RuVO4 (Cmmm) by BLYP -> density of electronic states g(E) within roughly 0.2 eV on either side of the Fermi level 0.617 states/eV per atom
KLaSn2O6 (P4/mmm), -0.8% equibiaxial strain in (100) by PBEsol -> E(ε) − E(0) 2.061 meV atom⁻¹, mean in-plane stress σ_∥ (positive = tensile) -2.849 GPa